Computed values

[DFT (r2SCAN)] Hf2SiGeO8 (Immm) (remark: doubtful: it includes the strain energy of another functional's geometry): energy relative to the composition-weighted average of HfGeO4 and HfSiO4 in their Cmmm forms = 0.784 meV/atom